Calculated properties

[vdW-DF-C09] MgHgZn2S4 (space group Cm): formation energy = -0.92 eV/atom
[PBEsol] Ce2CuPtIn (space group Pmc21): formation energy = -0.59 eV/atom
[HSE06] BaSbAs (space group P3m1) (remark: doubtful: it includes the strain energy of another functional's geometry): formation energy = -0.78 eV/atom
[PBEsol] ordered Ba0.5Ca0.5F (11-20) (space group R-3m), 10.9 Å film: surface energy = 0.43 J/m2
[r2SCAN] CoGa2 (space group Fm-3m): lattice constant a = 5.601 Å, density = 7.500 g/cm³, mean distance to the nearest neighbour = 2.425 Å, mean distance from Ga to its 4 nearest neighbours = 2.425 Å
[mBEEF] ScIn2N3 (space group P-3m1), Mg substitutional on Sc, 1 in 4: theoretical widest gap near the Fermi level = 1.588 eV, theoretical gap between filled and empty levels = 0.000 eV
[LDA] Sc2Ge (space group P4/nmm): density of states within about 0.2 eV of the Fermi level = 0.860 states/eV per atom
[LDA] KFeSSe (space group P2), neutral vacancy on the K sublattice (site 1 of 2), 48-atom cell (remark: doubtful): net spin moment of the cell = 0.026 μB, largest spin moment on one atom = 3.082 μB
[PBEsol] ZrPd3Ge2 (space group Pmc21), Hf substitutional on Zr, 1 in 4: density of states within about 0.4 eV of the Fermi level = 0.561 states/eV per atom
[HISS] ordered Zr0.75Ti0.25S2, neutral vacancy on the S sublattice (next to 3 Zr) in a sheet, 36-atom cell (remark: doubtful: a hybrid seldom loses a moment, so this one has probably kept a false state from its start): theoretical widest gap near the Fermi level = 1.564 eV, theoretical gap between filled and empty levels = 1.564 eV, net spin moment of the cell = 0.000 μB, largest spin moment on one atom = 0.827 μB
[PBEsol] SrIrPdGa2 (100) (space group P4/nmm), 4.3 Å film (remark: doubtful): density of states within about 0.2 eV of the Fermi level = 0.487 states/eV per atom
[SevenNet-l3i5 (machine-learned potential)] RhPt4 (space group I4/m): volume = 15.4 Å³/atom
[LDA] Hf3V2S10 (space group C2/m), sheet, 2 layers: theoretical band gap = 0.00 eV
[HSE06] Nb3C (space group Pmmn) (remark: doubtful: it includes the strain energy of another functional's geometry): formation energy = -0.44 eV/atom
[r2SCAN] ordered InP0.25As0.75 (space group Pm), Se substitutional on P, 1 in 4: theoretical widest gap near the Fermi level = 0.234 eV, theoretical gap between filled and empty levels = 0.000 eV
[r²SCAN+rVV10] TaCrP (space group P31m), neutral O interstitial, 27-atom cell: density of states within about 0.4 eV of the Fermi level = 0.461 states/eV per atom, spin polarisation near the Fermi level = 4.23 %, net spin moment of the cell = 1.403 μB, largest spin moment on one atom = 1.046 μB
[r2SCAN] ordered ScSe0.25S0.75 (space group Pm-3m), neutral vacancy on the Sc sublattice (next to 4 S and 2 Se), 32-atom cell: density of states within about 0.4 eV of the Fermi level = 0.539 states/eV per atom
[HSE06] Au6In2Sn (space group C2/m), neutral vacancy on the In sublattice, 27-atom cell: density of states within about 0.4 eV of the Fermi level = 0.265 states/eV per atom
[HISS] BaCaMgZn (space group F-43m): density of states within about 0.4 eV of the Fermi level = 0.729 states/eV per atom
[PBEsol] IrCo5 (010) (space group Cm), 3.8 Å film: density of states within about 0.2 eV of the Fermi level = 1.290 states/eV per atom, spin polarisation near the Fermi level = -58.65 %, largest spin moment on one atom = 1.965 μB
[LDA] Cu8Ge (space group I4/mmm), (100) surface, 15.3 Å film (remark: doubtful: it includes the strain energy of another functional's geometry): surface energy = 1.82 J/m2
[HISS] CoIn2 (space group Fddd): theoretical band gap = 0.00 eV
[PBEsol] Heusler ScPd2Al (110), 4.5 Å film: work function = 3.75 eV
[r2SCAN] Mn6Co2Al7Ge (space group I4mm), middle pair (remark: doubtful: the reference from which the result counts may be unsound): interaction energy of the pair (negative for attraction) = 0.094 eV